Simulation summary

K4Br2IClF4 in Amm2 by r2SCAN → energy of formation -2.0 eV/atom
Pb5Si7 in No. 156 by PBEsol → energy of formation 0.4 eV/atom
Cu2MgSiTe4 in No. 121 by LDA → energy of formation -0.2 eV/atom
Mg3HgSeTe3 in No. 38 by r2SCAN → energy of formation -0.9 eV/atom